Calculated properties

Task: estimate the r²SCAN result for HfTiSi2 (hafnium titanium silicide) in Pmn21, no. 31.
Answer: EPC constant λ 0.136 and electron mean free path λ (300 K) 15.61 nm

Q: What does GGA-PBEsol give for NiP2 (nickel phosphide) in Pnnm, no. 58?
A: The EPC constant λ is 0.163 and the electron mean free path λ (300 K) is 18.82 nm.

Task: estimate the r²SCAN result for intermetallic LaYGaSn in Amm2, no. 38.
Answer: EPC constant λ 0.427 and electron mean free path λ (300 K) 3.391 nm

Task: estimate the r²SCAN result for MnP-type NiSi in Pnma, no. 62 (biaxial ε∥ = +3%, (001) plane).
Answer: EPC constant λ 0.233 and electron mean free path λ (300 K) 14.07 nm

Q: What does GGA-PBEsol give for Heusler MgNi2In?
A: The EPC constant λ is 0.244 and the electron mean free path λ (300 K) is 15.44 nm.

Task: estimate the r²SCAN result for infinite-layer CaCuO2 (biaxial ε∥ = -1.6%, (110) plane).
Answer: EPC constant λ 0.112 and electron mean free path λ (300 K) 33.80 nm

Q: What does r²SCAN give for intermetallic MgLaY in Cmcm, no. 63?
A: The EPC constant λ is 0.696 and the electron mean free path λ (300 K) is 2.470 nm.

Task: estimate the GGA-PBEsol result for intermetallic MgInCu4 in F-43m, no. 216.
Answer: EPC constant λ 0.340 and electron mean free path λ (300 K) 11.25 nm

Q: What does GGA-PBEsol give for intermetallic Au3Ag in Cmmm, no. 65?
A: The EPC constant λ is 0.164 and the electron mean free path λ (300 K) is 35.77 nm.

Task: estimate the r²SCAN result for K2HfNbO6 (potassium hafnium niobium oxide) in Fm-3m, no. 225 (remark: doubtful).
Answer: EPC constant λ 0.144 and electron mean free path λ (300 K) 5.552 nm

Q: What does r²SCAN give for intermetallic IrPtAl4 in C2/m, no. 12?
A: The EPC constant λ is 0.853 and the electron mean free path λ (300 K) is 7.225 nm.

Task: estimate the r²SCAN result for Zr2CN in Pmma, no. 51.
Answer: EPC constant λ 0.985 and electron mean free path λ (300 K) 3.381 nm

Task: estimate the r²SCAN result for intermetallic ZrTaIr2 in Pm, no. 6.
Answer: EPC constant λ 0.512 and electron mean free path λ (300 K) 6.356 nm

Q: What does r²SCAN give for intermetallic V6AlZn in Amm2, no. 38?
A: The EPC constant λ is 0.635 and the electron mean free path λ (300 K) is 1.705 nm.

Q: What does r²SCAN give for Ti2V2N3 (titanium vanadium nitride) in C2/m, no. 12?
A: The EPC constant λ is 0.712 and the electron mean free path λ (300 K) is 2.268 nm.

Task: estimate the GGA-PBEsol result for Hf2ZrN in Immm (on the lattice of Hf2TiN).
Answer: EPC constant λ 0.469 and electron mean free path λ (300 K) 4.784 nm

Q: What does GGA-PBEsol give for Zn2Y in Fd-3m?
A: The EPC constant λ is 0.535 and the electron mean free path λ (300 K) is 3.920 nm.

Task: estimate the r²SCAN result for MgPt6Pd in Fm-3m.
Answer: EPC constant λ 0.405 and electron mean free path λ (300 K) 8.525 nm

Task: estimate the r²SCAN result for intermetallic CoAl4 in I4/mmm, no. 139 (+3.38% shear deformation between [110] and [001]).
Answer: EPC constant λ 0.317 and electron mean free path λ (300 K) 13.28 nm

Task: estimate the GGA-PBEsol result for rutile RuO2 (+3.6% shear deformation between [110] and [001]).
Answer: EPC constant λ 0.857 and electron mean free path λ (300 K) 4.322 nm

Task: estimate the r²SCAN result for intermetallic Nb3Mo5 in Fmmm, no. 69.
Answer: EPC constant λ 0.286 and electron mean free path λ (300 K) 16.89 nm

Task: estimate the r²SCAN result for intermetallic IrPt3 in Pm-3m, no. 221 (cell parameters taken from IrRh3).
Answer: EPC constant λ 0.399 and electron mean free path λ (300 K) 7.675 nm

Task: estimate the r²SCAN result for GaAl2N2P in P3m1, no. 156 (uniaxial [11-20] strain of -0.75%) (remark: doubtful).
Answer: EPC constant λ 0.180 and electron mean free path λ (300 K) 48.90 nm

Q: What does r²SCAN give for Heusler ScCu2Ga in Fm-3m, no. 225?
A: The EPC constant λ is 0.358 and the electron mean free path λ (300 K) is 8.047 nm.

Task: estimate the r²SCAN result for MoIr3 in Pm-3m.
Answer: EPC constant λ 0.509 and electron mean free path λ (300 K) 5.167 nm

Q: What does GGA-PBEsol give for intermetallic Mg2AuAg in Fm-3m, no. 225 (initial space group: Fm-3m)?
A: The EPC constant λ is 0.269 and the electron mean free path λ (300 K) is 21.88 nm.

Q: What does GGA-PBEsol give for intermetallic Ca2Pd2Mg in Immm, no. 71?
A: The EPC constant λ is 0.152 and the electron mean free path λ (300 K) is 21.92 nm.

Task: estimate the r²SCAN result for BaZn in Pm-3m.
Answer: EPC constant λ 0.564 and electron mean free path λ (300 K) 5.315 nm

Task: estimate the GGA-PBEsol result for intermetallic Ru2GaAl in Fm-3m, no. 225.
Answer: EPC constant λ 0.378 and electron mean free path λ (300 K) 7.043 nm

Task: estimate the r²SCAN result for W2CSi in Imm2, no. 44.
Answer: EPC constant λ 0.327 and electron mean free path λ (300 K) 8.344 nm

Q: What does r²SCAN give for TiVNb2N2 (titanium vanadium niobium nitride) in Imm2, no. 44 (cell parameters taken from TiVMo2N2)?
A: The EPC constant λ is 0.704 and the electron mean free path λ (300 K) is 2.648 nm.

Q: What does r²SCAN give for intermetallic BaMg4La in F-43m, no. 216?
A: The EPC constant λ is 0.467 and the electron mean free path λ (300 K) is 4.274 nm.